First-principles data

hexagonal AcPdP [P63/mmc]
functional: r2SCAN
net spin moment: 0.0 μ_B/atom